Calculated properties

With DFT-r2SCAN, we obtain for Mn2PtGe (space group P4/mmm) an average DOS within approximately ±0.4 eV of the Fermi level of 0.525 states/eV per atom, a spin polarization ratio near the Fermi energy of 0.12 % and a highest spin magnetic moment among all atomic sites of 4.005 μB. With DFT-PBEsol, we obtain for the (100) surface of Ta2WTiC4 (space group I-4m2) (4.4 Å film) (remark: doubtful) an average DOS within approximately ±0.2 eV of the Fermi level of 0.355 states/eV per atom. Calculations on CrTi2MoN4 (space group P3m1) with DFT-PBEsol yield an a of 2.800 Å, a unit-cell parameter c of 10.77 Å, a density of 6.805 g cm⁻³, an average distance from each atom to its closest neighbor of 2.080 Å and a shortest interatomic distance d_min of 2.030 Å. Calculations on the hexagonal CsMo3Te3(0001) surface (space group P6_3/m) (11.4 Å film) with DFT-r2SCAN yield a workfunction of 4.23 eV. Calculations on the tetragonal CoSn4(100) surface (space group P4/nbm) (6.2 Å film) with DFT-r2SCAN yield a workfunction of 4.44 eV. With DFT-r2SCAN, we obtain for trigonal HgZn2Se2Te (space group P3m1) an a of 4.230 Å and a unit-cell parameter c of 10.37 Å. Calculations on a thin film exposing the (100) face of Sc2Zn2Sn (about 10 Å thick (on the ordered crystal's own axes)) with DFT (LDA) yield a workfunction of 3.75 eV. With DFT-PBEsol, we obtain for the hexagonal CrAl3(0001) surface (space group P6_3/mmc) (9.1 Å film) a surface formation energy of 1.16 J m-2. Calculations on a Ti-on-Nb substitution in tetragonal Hf2NbSb (space group P4/mmm) (1 in 8) with DFT-PBEsol yield an average DOS within approximately ±0.4 eV of the Fermi level of 0.715 states/eV per atom. Calculations on tetragonal La9Ru4In5 (space group I4/mmm) with DFT-r2SCAN yield an average DOS within approximately ±0.4 eV of the Fermi level of 0.689 states/eV per atom. With optPBE-vdW, we obtain for orthorhombic FePtPdNi5 (space group Amm2) (remark: doubtful: the average over energy may be far from the value at the Fermi level itself, and can even change the other way) a spin polarization ratio near the Fermi energy of -46.73 %. With DFT-PBEsol, we obtain for the cubic TaV2Ru(110) surface (space group F-43m) (6.5 Å film) a surface formation energy of 3.03 J m-2. Calculations on the hexagonal Au5Al(10-10) surface (space group P-62m) (17.2 Å film) with EAM (force field) yield a surface formation energy of 1.16 J m-2. Calculations on a Cl-on-N substitution (site 2 of 2) in orthorhombic Nb4Cr4CN3 (space group Amm2) (1 in 6) with DFT-PBEsol yield a substitution energy of 4.68 eV. Calculations on the tetragonal Ta4NiP(101) surface (space group P4/mcc) (7.6 Å film) with DFT-PBEsol yield a surface formation energy of 2.78 J m-2. Calculations on tetragonal Fe8Sn (space group I4/mmm) with PET-OMat-S (machine-learned potential) yield a frequency of the lowest Γ-point optical mode (negative values denote imaginary frequencies) of 133.2 1/cm. Calculations on a neutral Ba-on-Ti antisite in Ba3Ti2SnO9 (space group Cmm2) (30-atom cell, from the pure elements) with DFT-r2SCAN yield a defect formation energy of 8.82 eV. With optPBE-vdW, we obtain for an ultrathin sheet of LuOBr an electron affinity (EA) of 3.45 eV. Calculations on a neutral Gd vacancy in Ruddlesden-Popper SrGd2Al2O7 (48-atom cell) with DFT-r2SCAN yield a net μ_spin per cell of 46 μB and a highest spin magnetic moment among all atomic sites of 6.920 μB. Calculations on a vanadium-on-Pd substitution in cubic PdAl (space group P2_13) (12.5% V) with PBEsol+DMFT yield a largest lasting magnetic moment of any d shell in the paramagnetic regime of 3.075 μB and a maximum equal-time d-shell moment of 3.338 μB. Calculations on an In-on-Ga substitution (2-fold site) in tetragonal FeGa5 (space group I4/mcm) (1 in 20) with DFT-HSE06 yield an average DOS within approximately ±0.4 eV of the Fermi level of 0.296 states/eV per atom. Calculations on a neutral Ni vacancy in La2NiZnO6 (space group C2/m) (40-atom cell) with DFT-r2SCAN yield an average outward breathing displacement of the defect's nearest neighbours of 0.141 Å and a largest displacement of a host atom of 0.211 Å. Calculations on cubic La6NiSn2 (space group Fm-3m) with DFT-HSE06 yield an average DOS within approximately ±0.2 eV of the Fermi level of 0.761 states/eV per atom. Calculations on the monoclinic VAu(100) surface (space group P2_1/m) (8.2 Å film) with DFT-PBEsol yield a workfunction of 4.62 eV.